crystal  space group  functional  quadrupole coupling size (N) [MHz]  highest NQR line (N) [MHz]
Sr2CuN  Cmcm  r2SCAN  0.292  0.241